According to LAK, rhombohedral Y₂InGaO₆ (yttrium indium gallium oxide) in R3 (at 16 GPa) (remark: doubtful) has a hole mass (harmonic mean over directions) of 2.460 m_e. According to PET-OMat-S (machine-learned potential), W2MoO9 in Cmmm (+2.4% biaxial strain in the (001) plane) has an energy relative to the unstrained cell of 22.68 meV/atom and a mean in-plane stress, positive in tension of 9.321 GPa. At the SevenNet-0 (machine-learned potential) level, tetragonal Ba₂ZrRuO₆ (barium zirconium ruthenium oxide) in P4/mmm shows a lowest optical phonon at the zone centre (negative if imaginary) of 74.57 cm⁻¹. According to GW (G₀W₀@PBE), CuAu-type GaInP₂ (+1% biaxial strain in the (001) plane) has a theoretical band gap of 1.28 eV. In experiments on GaInP2 (phase not stated), the band gap is 1.83 eV (p-type).